fcc Rh [111]-tilt asymmetric GB (-1 5 -4)/(-1 2 -1) (19.1°) was studied in DFT-PBEsol (remark: not checked against measurements), where its grain boundary energy equals 1.78 J/m².